optB88-vdW run on cubic PdAl2 (space group Fm-3m), Al-site Mo, substitution level 1/32 finished: average DOS within approximately ±0.4 eV of the Fermi level = 0.404 states/eV per atom